DFT results

formula; space group; theory; remark; net spin moment [μB per atom]; measured
CaFeSi2O6; C2/c; revTPSS; in its own antiferromagnetic order; 0.00; -
CdI2-type titanium dichloride; -; SCAN; in its own antiferromagnetic order; 0.00; -
TlCr5Se8; C2/m; r²SCAN+rVV10; -; 1.07; -
corundum-type vanadium sesquioxide; -; B3LYP; in its own antiferromagnetic order; 0.00; -
rutile chromium dioxide; -; PBE+U; -; 0.67; saturation moment per atom 0.677 μB
V2CAs; P63/mmc; OFR2; -; 0.00; -
layered perovskite Sr2RuO4; I4/mmm; revTPSS; in its own antiferromagnetic order; 0.00; -
K6Yb3P5S20; C2/c, #15; r²SCAN+D3; -; 0.03; -